Simulation summary

Calculations on an In atom (bonded to 5 O; 3.21 Å from the defect) at interstitial H (charge -1; as a hydroxyl; nearest metals Ga at 2.5 Å, Ga at 2.7 Å, In at 2.7 Å, Zn at 2.7 Å and Ga at 2.8 Å) in InGaZnO4 with an amorphous structure with r²SCAN (remark: such values missed their lab check, which had only other elements; a learned potential made the glass; it may ionize in a larger cell; metals trap two of the electrons, and in HSE06 such forms are almost never as stable as charge +1; includes a lasting rearrangement of the glass) yield a ¹¹⁵In quadrupolar coupling constant C_Q of 258 MHz and a quadrupolar asymmetry parameter η_Q of 0.21.